{"compound": "bare wurtzite ZnO(10-10)", "system": "etch step Cl2(g) → Cl (on 1 O and 1 Zn) + Cl (on 2 Zn), with the surface's Zn-O formed, and Zn-O parted (Cl2 breaking its Cl-Cl bond), 1.34 nm² cell", "method": "r2SCAN+rVV10", "scissile Cl–Cl bond length in the transition-state geometry [angstrom]": 2.91}